First-principles data

Crystal	Symmetry	Case	Functional	Remark	Result
amorphous SiO2 surface carrying 4.1 × 10¹⁴ OH/cm²	-	band of the bend of OH bonded to Si (the higher in wavenumber of 2 such; one mode per cell) at the reacting site before the step O-SiHCl2* + H2O → O-SiHCl(OH)* + HCl (earlier: SiHCl3 binds at O-H and loses Cl as HCl), in-plane cell area of 1.5 nm²	r2SCAN+rVV10	one small patch, and a learned potential made the glass	contribution of the assigned motion to the band 79 %
monoclinic ZnGaInO4	P2/m	F_O, ordered cation arrangement, most stable geometry at each charge q	HSE	not checked against measurements	lowest principal value of the elastic dipole tensor for q = +1, EF = E_VBM (positive = expansive) 1.5 eV; intermediate principal component of the defect elastic dipole in charge state +1, Fermi energy at the valence-band maximum, positive for a defect that expands the host 2.8 eV; most positive principal value of the elastic dipole tensor for charge state +1, Fermi level pinned at the VBM (positive for an expansive defect) 6.9 eV
the aqueous cleavage of the Zn-O bond of Zn(OH)(H2O)2-OSn(OH)3 (a cluster model of an oxide of In, Ga, Zn or Sn, such as IGZO or ITO) by water	-	3 further explicit waters, in pure water, hydrolysis	r2SCAN-D4/SMD//B3LYP-D4	this method missed its lab check; includes the metal's uptake of water; the metal may hold too few waters; forms with a further bridge, which can be much lower, were left out	relative Gibbs energy of the pre-reactive complex (25 °C, separated reactants as zero) -78.7 kJ mol⁻¹; transition-state Gibbs energy with respect to the separated reactants (Zn–O scission, 25 °C) -55.1 kJ mol⁻¹; Gibbs free energy of the product complex relative to the separated reactants at 25 °C -70.1 kJ mol⁻¹
gaseous ZrMe2	-	name: dimethylzirconium	PBE0-D3(BJ)//ωB97X-D3(BJ)	the singlet is spin-contaminated, so the true gap may differ much; a ground state's spin is unsure	electronic energy of the singlet state with respect to the triplet state 0.08 eV
gas-phase dissociation Te(vinyl)2 → Te(vinyl) + C2H3	-	-	B2GP-PLYP-D3(BJ)//ωB97X-D3(BJ)	not checked against measurements	ΔE_diss(0 K) 2.62 eV
wurtzite AlN	P6_3mc	(O_N + V_Al) complex, charge +1, spin 3/2, about Cs symmetry, nucleus: Al with 4 N at 1.87 to 1.89 Å, 1.89 Å from the atom with the most spin	DD-PBE0 on HSE06 geometries	a state with opposed spins is lower; the ground state is unsure	aluminum-27 nuclear quadrupole coupling eQV_zz/h 4.04 MHz; integrated spin magnetization in the atom's Voronoi volume 0.000 electrons
the aqueous cleavage of the Ge-Ge bond of GeH(GeH3)(SiH3)-GeH3 (a cluster model of SiGe) by F⁻	-	3 further explicit waters, etchant at 1 mol/L, direct path with no adduct	ωB97M-V/SMD//B3LYP-D4	this method missed its lab check; the change with temperature is unreliable; ωB97M-V's barriers for Ge and SiGe are far above those from measured etch rates	ΔG‡(80 °C, largest rise from reactants or any earlier minimum) 173.4 kJ mol⁻¹; base-10 logarithm of the per-bond Eyring rate in s⁻¹ at 80 °C and an etchant concentration of 1 mol L⁻¹ -12.8
bare Cu(111)	-	reaction HfCp(NMe2)3 → Hf(C5H5)(NMe2)2* + NMe2* (HfCp(NMe2)3 = (cyclopentadienyl)tris(dimethylamido)hafnium) at a full inhibitor layer of 3-hexyne (bound by hexyne → C6H9* + ½ H2; 2.7 per nm²), less one molecule per cell,, 1.48 nm² cell	r2SCAN+rVV10	not checked against measurements; the inhibitors move aside, over an unknown barrier	reaction energy with the products still adsorbed, referenced to the separated reactants 0.46 eV
an isolated pair of neutral Ti and Cr atoms	-	lowest electronic state found, the interaction energy over the bare nuclei's repulsion	scalar-relativistic r2SCAN	not checked against measurements	screening function at an interatomic distance of 0.5 Å 0.0657; screening function at an interatomic distance of 0.6 Å 0.0417; screening function at an interatomic distance of 0.7 Å 0.0260
amorphous InGaZnO_x (In/Ga/Zn molar ratio 1/4/1)	-	O atom (bonded to 3 Ga; 3.14 Å from the defect) at an O vacancy (charge +2; the missing O was bonded to 1 In and 2 Ga; nearest metals Ga at 2.6 Å, In at 2.7 Å, Ga at 3.1 Å, Ga at 3.3 Å and Zn at 3.4 Å)	r²SCAN	not checked against measurements; a learned potential made the glass; includes a lasting rearrangement of the glass; without the cell's charged background, about 0.2 eV higher per unit of positive charge; with the core hole its sign may differ	O 1s binding energy shift in the initial-state approximation, relative to the O mean in the pristine film 1.05 eV; O 1s binding energy shift without final-state effects, relative to the same atom in the absence of the defect 0.11 eV
the gas-phase dissociative electron attachment e⁻ + CoCp → Co⁻ + Cp	-	-	CCSD(T)//ωB97X-D3(BJ)	not checked against measurements	thermochemical threshold at 0 K 2.42 eV
gas-phase reaction Al(Me-amd)I2 → AlI2 + Me-amd	-	Me-amd: N,N'-dimethylacetamidinate	ωB97M(2)//PBE0-D3(BJ)	not checked against measurements	reaction enthalpy at 298 K 506.8 kJ mol⁻¹
the reaction Ti(N(CH3)2)4* → Ti(CH3NCH2)(N(CH3)2)3* + H* on Si-terminated C49-TiSi2(021) (axes a < c < b)	-	-	rev-vdW-DF2	this method puts whole depositions too far uphill	energy of reaction with all species adsorbed separately -0.66 eV
cubic GaAs	F-43m	sodium interstitial at an intrinsic-type stacking fault with (111) fault plane, q = +1	PBEsol on rescaled r2SCAN geometries (VASP)	not checked against measurements; uncertain by about 0.005 eV from the potential step across the fault	minimum segregation energy over sites in the planar fault, for the side of the polar fault on which the defect has the lower energy, negative if bound to the fault -0.427 eV
HI adsorbed on Si-terminated HfSi(210) (axes b < c < a)	-	-	r2SCAN+rVV10//rev-vdW-DF2	the same calculation in rev-vdW-DF2 missed its lab check	adsorption energy (negative values indicate binding) -0.78 eV
gas-phase dissociative ionization e⁻ + GeMe(NH2)2 → Ge(NH2)2⁺ + CH3 + 2 e⁻	-	-	B2GP-PLYP-D3(BJ)//ωB97X-D3(BJ)	not checked against measurements	thermochemical threshold at 0 K 9.64 eV
orthorhombic ScSi	Cmcm	stoichiometric composition	PBEsol + transition-state theory with r2SCAN vibrations	the same calculation in r2SCAN missed its lab check on diffusion in compounds; a lower path may exist	activation energy for net-transport (not tracer) diffusion of Sc along the a axis at 300 °C 4.50 eV; lg D of Sc parallel to a at 100 °C, mass-transport diffusivity rather than tracer diffusivity, D in cm² s⁻¹ -61.2; lg D of Sc parallel to a at 300 °C, mass-transport diffusivity rather than tracer diffusivity, D in cm² s⁻¹ -40.0; lg D of Sc parallel to a at 400 °C, mass-transport diffusivity rather than tracer diffusivity, D in cm² s⁻¹ -34.1
amorphous In-Zn oxide (In:Zn = 1:3)	-	Zn atom (bonded to 4 O; 2.41 Å from the defect) at interstitial H (charge +1; as a hydroxyl; nearest metals Zn at 2.3 Å, Zn at 2.4 Å, Zn at 2.5 Å, Zn at 2.6 Å and Zn at 2.7 Å)	LAK on r2SCAN geometries	such values missed their lab check; a learned potential made the glass	zinc-67 quadrupolar coupling C_Q 22.6 MHz
gas-phase dissociative electron attachment e⁻ + TeMe(SiH3) → TeMe + SiH3⁻	-	-	B2GP-PLYP-D3(BJ)//ωB97X-D3(BJ)	not checked against measurements	thermochemical threshold at 0 K 1.35 eV
*CH3CH(CH3)NC(CH3)N → *CH3C(CH3)NC(CH3)N + *H on the Al/Ni-terminated NiAl(110) facet	-	-	r2SCAN+rVV10//rev-vdW-DF2	not checked against measurements	energy of reaction with all species adsorbed separately 0.52 eV
Ir(111), with a quarter layer of O in fcc hollows (2×2)	-	C atom (in C2H5; bonded to 2 H and C, and to Ir of the surface) of reacted GaEt3 (split into C2H5Ga (on Ir and O), C2H5 (on O) and C2H5 (on Ir)), coverage 0.98 per nm²	r2SCAN ΔSCF on r2SCAN+rVV10 geometries	its lab check passed, but had no case like this; other products may be lower	EB(C 1s) (EF = 0, calibrated to one experimental line) 282.67 eV
wurtzite GaN with 12.5% Zn and 4.17% W on the cation sublattice	-	0 GPa, Ga40Zn6W2N48 quasirandom supercell, single configuration	r2SCAN+rVV10	-	mean net Bader charge of Ga 1.66 e; mean net Bader charge of Zn 1.12 e; mean net Bader charge of W 2.48 e; mean net Bader charge of N -1.63 e
hydroxylated rutile SnO2(110), with 4.7 terminal OH and 4.7 bridging OH per nm²	-	butanethiol adsorbed, 1.29 nm² cell	r2SCAN+rVV10	not checked against measurements; sensitive to the slab's thickness	E_ads of the molecule (negative = bound) -0.67 eV
gas-phase dissociative ionization e⁻ + MoO2Cl2(NHMe2) → MoO2Cl2 + HNMe2⁺ + 2 e⁻	-	-	B2GP-PLYP-D3(BJ)//ωB97X-D3(BJ)	not checked against measurements	thermochemical threshold at 0 K 9.19 eV
gas-phase reaction Mo(O)HCl2 → MoOCl + HCl	-	-	ωB97M-V//PBE0-D3(BJ)	not checked against measurements; the saddle lies below the separated products; unsure, as CCSD(T) disagrees; the products need a change of spin	ΔH‡_298K for a single step 207.2 kJ mol⁻¹; Δ‡G (one step, 298 K, 1 bar) 203 kJ mol⁻¹; Δ‡G (one step, 500 K, 1 bar) 201 kJ mol⁻¹; Δ‡G (one step, 700 K, 1 bar) 200 kJ mol⁻¹
clean Mo(110)	-	surface Mo atom (bonded to 10 Mo, and to Cl of the adsorbate; 0.1 Å above the adsorbate-free surface's top heavy atom; one of 4 alike) beside intact adsorbed Si2Cl6, areal coverage of 0.89 per square nanometer	r2SCAN+rVV10	at best metastable, as a reacted form is lower	smallest bond length d(Mo–Mo) 2.67 angstrom; maximum bond distance r_max(Mo–Mo) 3.18 angstrom; surface–adsorbate Mo–Cl bond length 2.73 angstrom
Si(111), with one H on each top Si atom	-	ordered monolayer of the alkene C20H40 (Si-H* + R-CH=CH2 → Si-CH2CH2R*, R = octadecyl), 5.21 molecules per nm², 2 per cell	rev-vdW-DF2	-	total number of gauche linkages in the tails 0 per cell; average number of bonds formed with the substrate 1 per molecule; average C–Si bond length (molecule–surface) 1.94 angstrom
hexagonal Ru	P6_3/mmc	In substituting for Ru at the (10-12) coherent twin boundary	r²SCAN	-	net Bader charge on In at the tighter of the fault-plane sites 0.53 e; distance from In to its nearest atom, on the tighter site in the fault plane 2.611 angstrom; net atomic charge of In from Bader analysis, far from the fault 0.58 e; In nearest-neighbour distance far from the fault plane 2.72 angstrom; V_rel (far from the fault) 5.7 Å^3
gas-phase reaction TiCl3(OPh) → TiCl3 + OPh	-	-	a collision-limit estimate on PBE0-D3(BJ)	not checked against measurements	log10 of an upper bound on the high-pressure rate constant in s⁻¹ at 200 °C -15.3; log10 of an upper bound on the high-pressure rate constant in s⁻¹ at 300 °C -9.4; log10 of an upper bound on the high-pressure rate constant in s⁻¹ at 400 °C -5.2
one CO molecule on free-standing monolayer h-BN with a triangular nine-atom hole (six B and three N) whose 9 rim atoms each carry one H	-	in its well within the opening	r2SCAN+rVV10	-	centre-of-mass distance to the sheet's mid-plane 1.93 angstrom; in-plane radial distance r of the center of mass from the defect center 1.68 angstrom; angle between the line from the molecule's O to its C and the normal that points away from the sheet 137 degrees; Bader charge of the molecule -0.01 e; minimum distance between C of the molecule and N of the sheet 3.12 angstrom; minimum distance between C of the molecule and H of the sheet 2.87 angstrom
one selenium atom on free-standing single-layer hexagonal BN containing a single boron vacancy	-	-	r2SCAN+rVV10	r2SCAN+rVV10 missed the one such barrier measured; only between two bound sites, not for getting free; leaving the opening costs more	activation energy for crossing the sheet from the site where it lands 3.42 eV
NH2/NH-terminated amorphous Si3N4 (4.3 NH2/nm², 4.3 NH/nm²)	-	reaction Ge2H6 → Ge2H5* + H* (with the H going to the surface's N, opening one of the surface's Si-N bonds), A = 1.16 nm² per cell	ωB97M-V//r2SCAN+rVV10	r2SCAN+rVV10 missed its lab check on barriers; its edge-sharing tetrahedra may be unusually reactive; one patch of a glass that a learned potential made; the slab has a lower form	activation barrier from the adsorbed state 1.08 eV; transition-state energy referenced to the reactants at infinite separation 0.51 eV